Compound	System	Method	Remark	Initial-state Zn 1s core-level binding energy shift relative to the Zn average in the defect-free film [eV]	Initial-state Zn 1s core-level shift (CLS) from the same atom's binding energy in the pristine structure [eV]
amorphous ternary oxide containing gallium and zinc in a mole ratio of 1 to 5	Zn atom (bonded to 3 O; to 4 O without the defect; 3.24 Å from the defect) at interstitial H (charge -1; as H on metal; nearest metals Zn at 1.6 Å, Ga at 1.7 Å, Ga at 3.1 Å, Zn at 3.2 Å and Zn at 3.4 Å)	r2SCAN	not checked against measurements; a learned potential made the glass; usually not the lowest form at this charge; without the cell's charged background, about 0.2 eV higher per unit of positive charge; with the core hole its sign may differ	0.70	0.40
amorphous In-Zn oxide (In:Zn = 1:3)	Zn atom (bonded to 4 O; 3.27 Å from the defect) at an O vacancy (charge +2; the missing O was bonded to 4 Zn; nearest metals Zn at 1.8 Å, Zn at 1.9 Å, Zn at 2.0 Å, Zn at 2.1 Å and Zn at 3.0 Å)	r2SCAN	not checked against measurements; a learned potential made the glass; without the cell's charged background, about 0.2 eV higher per unit of positive charge; with the core hole its sign may differ	0.22	0.17